Calculated properties

crystal  space group  functional  result
monoclinic MnAsO4·H2O  C2/c, No. 15  r2SCAN+U  n(As 4p) per atom summed over filled states 1.1; centroid of the occupied As 4p PDOS (E_VBM = 0) -5.08 eV; n(O 2p) per atom summed over filled states 5.0; centroid of the occupied O 2p PDOS (E_VBM = 0) -3.09 eV
orthorhombic Cd1 Cs1 F6 Sc1  Imma, No. 74  HSE06 hybrid DFT  computed minimum vertical gap between the valence and conduction bands 6.71 eV; computed electronic band gap E_g with SOC included 6.62 eV
tetragonal Ag1 Rh2 Zn9  P4/mmm, No. 123  r2SCAN meta-GGA  d_NN(Rh–Zn) 2.64 Å; d_NN(Zn–Zn) 2.64 Å; d_NN(Ag–Zn) 2.69 Å
rhombohedral Ba1 Cu1 Ga1 Ir1  R3m, No. 160  r2SCAN meta-GGA  interband imaginary permittivity ε″ at 0.5 eV 40; interband imaginary permittivity ε″ at 0.75 eV 34; interband imaginary permittivity ε″ at 1 eV 17; interband imaginary permittivity ε″ at 1.25 eV 22; interband imaginary permittivity ε″ at 1.5 eV 18; interband imaginary permittivity ε″ at 2 eV 13